Computed values

Compound; Space group; Case; Functional; Remark; Result
HfZrO4; Pc; Y on Zr's site next to interstitial H, polar orthorhombic phase, Hf and Zr in alternate (001) planes, charge -1, spin 1/2, about C1 symmetry, nucleus: Zr with 7 O at 2.05 to 2.25 Å, 3.53 Å from the atom with the most spin; HSE06; "not checked against measurements; this charge is never the stable one"; "quadrupole coupling eQVzz/h of ⁹¹Zr -22.5 MHz; field-gradient asymmetry η 0.41"
m-zirconium dioxide; -; Ca on the Zr site paired with C on the O site (Ca_Zr–C_O), charge -1, spin 1/2, on the O site with 3 Zr at a mean 2.09 Å, about C1 symmetry, nucleus: Zr with 7 O at 2.05 to 2.27 Å, 3.13 Å from the atom with the most spin; DD-PBE0 on HSE06 geometries; -; "quadrupole coupling eQVzz/h of ⁹¹Zr -23.7 MHz; net spin on the atom (in its Voronoi cell) 0.013 electrons"
tetragonal ZrSiO₄ (zirconium orthosilicate); I4₁/amd; Zr-site vacancy paired with F on the O site (V_Zr–F_O), charge 0, spin 1/2, about C1 symmetry, nucleus: Zr with 8 O at 1.98 to 2.41 Å, 2.41 Å from the atom with the most spin; PBEsol on HSE06 geometries; this charge is never the stable one; "quadrupole coupling eQVzz/h of ⁹¹Zr -41.8 MHz; net spin on the atom (in its Voronoi cell) -0.008 electrons"
monoclinic HfO2; P21/c; Si on Hf's site next to Zr on Hf's site, charge +1, spin 1/2, about C1 symmetry, nucleus: Zr with 7 O at 2.01 to 2.52 Å, part of the defect, 4.1 Å from the atom with the most spin; PBEsol on HSE06 geometries; -; "quadrupole coupling eQVzz/h of ⁹¹Zr -62.0 MHz; net spin on the atom (in its Voronoi cell) 0.001 electrons"